{"compound": "(111)-oriented silicon in which every top surface atom carries one H atom", "system": "etch step (*Si)GeH2(OH) → *Si(OH) + GeH2(g) (GeH2 leaving), 1.15 nm² cell", "method": "HSE06-D3(BJ)//r²SCAN+rVV10", "remark": "its k-points omit Γ, so the gap may be too wide", "calculated electronic gap of the starting thin slab model, counting surface states [eV]": 1.85, "energy of the highest occupied state of the initial slab, referenced to vacuum [eV]": -5.58, "slab conduction band minimum (CBM) including surface states, relative to vacuum, before reaction [eV]": -3.73, "calculated band gap Eg of the thin slab after reaction (surface states included, any gas-phase product removed) [eV]": 1.84, "E_HOMO of the reacted slab (E_vac = 0, any gas product removed) [eV]": -5.22, "bottom of the slab's unoccupied states relative to vacuum at the end of the step, with any evolved gas removed [eV]": -3.38}